Zr₆RuPd₂ in I4/mcm; r²SCAN; density 7.92 g/cm³; formation energy ΔE_cp relative to the most competing phases 53 meV atom⁻¹; cohesive energy of the solid 5.84 eV/atom; density of states at the Fermi level 1.23 per eV per atom
ZrTiSi in P6̄2m; PBE; density 5.24 g/cm³; formation energy ΔE_cp relative to the most competing phases -42 meV atom⁻¹; cohesive energy of the solid 6.15 eV/atom; density of states at the Fermi level 0.59 per eV per atom
Hg3Te2Br2 in I213; r²SCAN+rVV10; density 7.69 g/cm³; cohesive energy of the solid 1.87 eV/atom [measured: density = 7.59 g/cm³ (cubic, calculated from X-ray cell)]
K₂RuTaO₆ in Fm3̄m; r²SCAN+rVV10; density 6.26 g/cm³; cohesive energy of the solid 5.61 eV/atom
Mn₂Co₂N in P4/mmm; r²SCAN; density 7.06 g/cm³; cohesive energy of the solid 4.30 eV/atom; density of states at the Fermi level 0.49 per eV per atom
NaGdTiO₄ in P4/nmm; PBE; density 5.39 g/cm³; formation energy ΔE_cp relative to the most competing phases 23 meV atom⁻¹; cohesive energy of the solid 6.17 eV/atom
CaFeF₆ in P1̄; r²SCAN+U; density 3.17 g/cm³
KTlSn₂S₆ in P1; r²SCAN+rVV10; density 4.05 g/cm³; formation energy ΔE_cp relative to the most competing phases 64 meV atom⁻¹; cohesive energy of the solid 3.46 eV/atom
Li₂BaO(O₂) in P4/mmm; r²SCAN; density 4.25 g/cm³; formation energy ΔE_cp relative to the most competing phases 134 meV atom⁻¹; cohesive energy of the solid 4.19 eV/atom
CsLu₃F₁₀ in P6̄m2; r²SCAN; density 5.94 g/cm³; formation energy ΔE_cp relative to the most competing phases 29 meV atom⁻¹; cohesive energy of the solid 5.80 eV/atom
Cs₂CeCl₆ in P3̄m1; r²SCAN; density 3.43 g/cm³; formation energy ΔE_cp relative to the most competing phases -93 meV atom⁻¹; cohesive energy of the solid 3.83 eV/atom
NaEuMo2O8 in P-3m1; r²SCAN; density 4.00 g/cm³; formation energy ΔE_cp relative to the most competing phases 85 meV atom⁻¹; cohesive energy of the solid 5.50 eV/atom
BiIrS in P213; r²SCAN+D4; density 12.29 g/cm³; formation energy ΔE_cp relative to the most competing phases -44 meV atom⁻¹ [measured: density = 12.41 g/cm³ (pyrite type, 298 K, ordered, X-ray density)]
BaFe₃Hf₄O₁₂ in Im3̄; r²SCAN+U; density 8.18 g/cm³; formation energy ΔE_cp relative to the most competing phases 67 meV atom⁻¹
Na₂WTcO₆ in P2₁/c; r²SCAN+rVV10; density 6.34 g/cm³; formation energy ΔE_cp relative to the most competing phases 8 meV atom⁻¹; cohesive energy of the solid 5.60 eV/atom
Cs3CoFeO5 in Pm; r²SCAN+U; density 4.52 g/cm³